Simulation summary

surface composed of H3C–Si–Si–OCH3 dimers
functional: PBE
strain and crowding energy: 0.23 eV per dimer
ionisation energy: 3.64 eV

La2LuScO6 (R3), (01-12) surface
functional: r2SCAN
remark: may be polar
surface energy: 1.24 J/m²

Sr3Pd2As2 (Immm), (010) surface
functional: r2SCAN
surface energy: 0.45 J/m²

rhombohedral B2CN2 (R3m, rhombohedral)
functional: r2SCAN
net moment: 0.00 μB per atom

hexagonal KHo2Al7C7 (P-6m2, hexagonal)
functional: r2SCAN
energy of formation: -0.35 eV per atom

tetragonal USb2 (P4/nmm, tetragonal)
functional: r2SCAN
density: 9.53 g/cm³
energy above competing phases: -47 meV/atom
cohesive energy: 4.07 eV/atom
states at Fermi level: 0.50 per eV per atom
experiment: density 10.04 g/cm³ (tetragonal)

1.7 µm of Ga2AsP, doped to 1e15 cm⁻³
functional: diode avalanche simulation with ionisation coefficients from HSE06-matched PBE bands and PBE phonons
breakdown voltage: 69.3 V

trigonal LuSnSbO6 (P312, trigonal)
functional: r2SCAN
volume: 12.7 Å³ per atom